DFT results

We ran PBEsol ΔSCF on HSE06 geometries on an N atom (bonded to 1 H at 1.04 Å, 2 Si at 1.78 to 1.89 Å and 1 Ga at 2.20 Å; 1.5 Å into the amorphous Si3N4 from the interface at the Ga face (0001) of GaN) in a stack of Si3N4 on polar GaN surfaces (remark: atoms' shifts narrowly missed their lab check; one small model of the interface; includes this model's interface dipole) and found that its N 1s binding energy shift relative to the average inside the GaN layer is 1.23 eV, its initial-state contribution to the N 1s core-level shift relative to the mean line inside the GaN is 0.59 eV and its core-hole screening contribution to the N 1s shift with respect to the average line in the interior of the GaN is 0.64 eV. We ran RPBE//r²SCAN+rVV10 on the etch step CH3Cl(g) → CH3 (on 1 O) + Cl (on 1 Ti) (CH3Cl breaking its C-Cl bond) on tetragonal SrTiO3(001) (clean, TiO2-terminated) (surface unit cell of 1.21 nm²) (remark: not checked against measurements) and found that its activation energy Ea, referenced to the adsorbed state is 1.50 eV, its saddle-point energy relative to the separated reactants is 1.49 eV and its reverse activation energy is 2.11 eV.